Task: estimate the MVS result for YCoBN (P4/nmm).
Answer: electronic density of states near the Fermi level (within about 0.4 eV) 0.307 states/eV per atom